First-principles data

Crystal, Space group, System, Theory, Result
HfZrO4, Cmmm, "P on O's site, on the 4g site with 1 Hf + 2 Zr neighbours at a mean 2.10 Å", HSE06, "shortest P–O bond length, q = +7 1.54 Å; P displacement from the ideal lattice site, charge state +7 1.85 Å"
inverse spinel zinc orthostannate, P4122, P_Sn center, HSE06, "shortest P–O bond length, q = +1 1.70 Å; P displacement from the ideal lattice site, charge state +1 0.04 Å"